Calculated properties

Crystal & Symmetry & System & Method & Result \\
\hline
Nb6FeSn2 & P31m & - & WC & average DOS within approximately ±0.4 eV of the Fermi level 0.804 states/eV per atom \\
Sn$_{7}$Ge$_{4}$Si & P3m1 & neutral Ge self-interstitial ($\mathrm{Ge_{i}}$), 36-atom cell & optB88-vdW & average DOS within approximately ±0.4 eV of the Fermi level 0.262 states/eV per atom \\
Sc$_{4}$AuAg$_{2}$In & R-3m & neutral Au on the Sc site ($\mathrm{Au_{Sc}}$) (14-fold site), 32-atom cell & AM05 & average DOS within approximately ±0.4 eV of the Fermi level 0.781 states/eV per atom \\
ScNi2Pt2Zn & Imm2 & - & r2SCAN meta-GGA & average DOS within approximately ±0.4 eV of the Fermi level 0.586 states/eV per atom \\
BaMgCu & P4/nmm & neutral Cu vacancy ($\mathrm{V_{Cu}}$), 24-atom cell & HSE06 hybrid DFT & average DOS within approximately ±0.4 eV of the Fermi level 0.645 states/eV per atom \\
TaSi$_{3}$C$_{4}$ & Amm2 & - & DFT (PBEsol) & average DOS within approximately ±0.4 eV of the Fermi level 0.275 states/eV per atom \\
Ru$_{2}$PtNiAl$_{4}$ & P4/mmm & Co substituting for Ni ($\mathrm{Co_{Ni}}$), 1 in 4 & r2SCAN meta-GGA & average DOS within approximately ±0.4 eV of the Fermi level 0.288 states/eV per atom; degree of spin polarisation around E$_{F}$ 0.05 %; total spin magnetic moment of the cell 0.932 μB; max. atomic spin moment m$_{s}$ 1.116 μB \\
TiPt$_{4}$Pd$_{3}$Si$_{8}$ & Pm & - & r2SCAN meta-GGA & average DOS within approximately ±0.4 eV of the Fermi level 0.352 states/eV per atom \\
pyrite-type ruthenium dioxide & - & Si substituting for O ($\mathrm{Si_{O}}$), 12.5% Si & HISS & average DOS within approximately ±0.4 eV of the Fermi level 0.318 states/eV per atom \\
Sc$_{8}$AsP$_{3}$Sb$_{4}$ & I4/mmm & - & DFT (PBEsol) & average DOS within approximately ±0.4 eV of the Fermi level 0.170 states/eV per atom; G$_{Hill}$ 47.08 GPa; E$_{VRH}$ 118.9 GPa; highest phonon frequency at q = 0 for the cell used in the calculation 299.2 cm-1; energy of mixing ΔE$_{mix}$ (reference states: Sc$_{2}$AsSb and Sc$_{2}$PSb, both in space group P4/mmm) -0.608 meV per atom; ν$_{VRH}$ 0.263 \\
MgZr$_{2}$N & R3m & - & HSE06 hybrid DFT & average DOS within approximately ±0.4 eV of the Fermi level 0.438 states/eV per atom \\
Hf$_{3}$Zr$_{2}$TaN$_{6}$ & P3m1 & - & HSE06 hybrid DFT & average DOS within approximately ±0.4 eV of the Fermi level 0.219 states/eV per atom \\
Ba$_{5}$Pt$_{2}$In & Fmmm & - & HSE06 hybrid DFT & average DOS within approximately ±0.4 eV of the Fermi level 0.597 states/eV per atom \\
Pd$_{13}$Si$_{2}$ & P-1 & Bi substituting for Si ($\mathrm{Bi_{Si}}$), 1 in 4 & r2SCAN meta-GGA & average DOS within approximately ±0.4 eV of the Fermi level 0.819 states/eV per atom \\
TaIr & Pmma & Ti substituting for Ir ($\mathrm{Ti_{Ir}}$) (site 1 of 2), 1 in 12 & HSE06 hybrid DFT & average DOS within approximately ±0.4 eV of the Fermi level 0.611 states/eV per atom \\
La$_{2}$ZnGa$_{3}$Al$_{4}$ & P-4m2 & Hg substituting for Ga ($\mathrm{Hg_{Ga}}$) (5-fold site), 1 in 12 & DFT (PBEsol) & average DOS within approximately ±0.4 eV of the Fermi level 0.398 states/eV per atom \\